DFT results

- TiSn3S7Se (P3m1, No. 156): PBE+D3(BJ) a 3.617 angstrom, lattice constant c 23.33 angstrom, mass density 4.444 g/cm3, average nearest-neighbor distance 2.550 angstrom, shortest S nearest-neighbour distance 2.439 angstrom, d_max from S to its first coordination shell 2.570 angstrom
- FeAsS (P21/c), -2.25% biaxial strain in the (001) plane, other dimensions held: r2SCAN (remark: doubtful) harmonic average of the effective mass of holes over crystal directions 1.468 m₀
- Mo2SeTe3 (P3m1, No. 156), +2% [11-20] uniaxial strain: r2SCAN+rVV10 (remark: without LO-TO splitting) highest Γ-point phonon frequency 316 cm-1
- Al3B2As3Sb2 (R3m, No. 160), pressure: 4 GPa: PBE a 3.852 angstrom, lattice constant c 48.38 angstrom, mass density 4.574 g/cm3, average nearest-neighbor distance 2.313 angstrom